CoO (space group P63mc), (10-10) surface, 4.7 Å film
functional: r²SCAN
remark: not the ground state
magnetization M: 1.35 Bohr magnetons per atom

MoCo2Ni (space group I-4m2, #119), Fe replacing Mo, 1 in 9
functional: r²SCAN
density of states within about 0.4 eV of the Fermi energy: 0.700 states/eV per atom
near-EF spin polarization: -9.74 %
net μ_spin per cell: 25.45 Bohr magnetons
maximum local spin moment: 3.076 Bohr magnetons

Au8CuGe2 (010) surface (space group C2/m, #12), 5.3 Å film
functional: GGA-PBEsol
density of states within about 0.2 eV of the Fermi energy: 0.303 states/eV per atom

W2S2TeSe (space group Imm2, #44)
functional: rev-vdW-DF2
formation energy: -0.59 eV atom⁻¹

HgZnSSe (010) surface (space group Pm, #6), 18.1 Å film
functional: vdW-DF2
remark: doubtful: it includes the strain energy of another functional's geometry
specific surface energy: 0.22 J/m²

ZrTi2In5 (space group I4/mmm), (100) surface, 4.3 Å film
functional: HSEsol
density of states within about 0.2 eV of the Fermi energy: 0.981 states/eV per atom

AgCu6 (space group I4/mmm)
functional: HSE
density of states within about 0.4 eV of the Fermi energy: 0.231 states/eV per atom

ScZr2N3 (10-10) surface (space group P-3m1, #164), 5.5 Å film
functional: r²SCAN+SOC
density of states within about 0.2 eV of the Fermi energy: 0.496 states/eV per atom